Calculated properties

With GFN1-xTB (tight binding), we obtain for a neutral Se vacancy (site 1 of 3) in NbWSSe3 (P3m1) (24-atom cell) (remark: doubtful: it relaxed to a cell whose proportions differ from the given one's by over 8%) a N(E) within ~0.4 eV of EF of 0.510 states/eV per atom.
With DFT (r2SCAN), we obtain for Cu2In2STe2Se (P1) (remark: doubtful: it includes the strain energy of another functional's geometry) an enthalpy of formation of -0.5 eV per atom.